First-principles data

Formula & Space group & Theory & Exfoliation energy [meV/Å²] & Exfoliation energy [meV/atom] & Layer states at Fermi level [per eV per atom] & Layer step in vacuum level [eV] & Layer net moment [μB per formula unit] \\
\hline
BaCaNi$_{3}$ & P3m1, #156 & r²SCAN+rVV10 & 50.2 & 143 & 0.79 & 0.35 & 1.12 \\